Calculations on orthorhombic Al6AsSb5 in Pmm2, no. 25 with PBEsol (remark: doubtful) yield a static dielectric constant of 13.3. With LDA, we obtain for cubic perovskite PbSnO3 in Pm-3m a CBM effective mass of 0.23 m_0. With HSE06@PBE, we obtain for monoclinic GeSi7 in Cm, no. 8 (biaxially strained by +1.6% in the (010) plane) a computed direct band gap of 1.426 eV. With r2SCAN, we obtain for monoclinic La4LuZr3Bi2Sb2 in C2, no. 5 an average distance from the Lu site to its 8 nearest neighbors of 3.169 Å. Calculations on a 2D form of In3GaTe4 (uniaxial Δa/a_0 = -1.5%, with a the shortest lattice vector) with PBEsol yield a computed direct band gap of 1.454 eV. With HSE06, we obtain for orthorhombic MgZnAl4O8 in Amm2, no. 38 a strong optical absorption onset E_onset at 10 μm⁻¹ of 7.423 eV, a spectral reflectance at 589 nm of 7.222 %, a refractive index at 589 nm of 1.735, an imaginary part of the refractive index at 589 nm of 0.000, a refractive index at 193 nm of 1.958 and an imaginary part of the refractive index at 193 nm of 0.018. Calculations on rhombohedral Sc2AsSb in R-3m, no. 166 with PBEsol yield an atomic volume of 22.1 Å³/atom. With LDA+U, we obtain for SrNiCl6 in R-3 a CBM effective mass of 1.60 m_0. With TASK, we obtain for triclinic C10H14O4Pt in P-1, no. 2 (remark: doubtful) a directionally averaged hole effective mass (harmonic mean) of 3.159 m_0. With PBEsol+DMFT, we obtain for tetragonal Y2TiCoSi2 in P-4m2, no. 115 a computed energy band gap of 0.00 eV. Calculations on YTiTaO6 in P42nm with PBEsol yield an E_f of -3.22 eV atom⁻¹. Calculations on K2CdGeO4 in I-4 with HSE06 yield an atomic volume of 17.1 Å³/atom. Calculations on triclinic C16H10HgN4O2 in P-1, no. 2 (pressure: 1 GPa) with rVV10 (remark: doubtful) yield a directionally averaged hole effective mass (harmonic mean) of 1.454 m_0. Calculations on monoclinic Zr2S2SeTe in P2_1/m, no. 11 with PBEsol yield an E_f of -1.34 eV atom⁻¹. Calculations on monoclinic Cs2NiRhS4 in P2/c, no. 13 (uniaxially strained by -3% along [010], zero transverse strain) with PBEsol+DMFT yield a highest long-lived on-site d-electron moment in the paramagnetic (PM) phase of 0.649 Bohr magnetons, a max. instantaneous d moment of 1.217 Bohr magnetons and a m*/m_band of 1.817. With B1WC, we obtain for CdI2-type SiS2 a computed direct band gap of 2.923 eV and a median optical transition energy of 7.520 eV.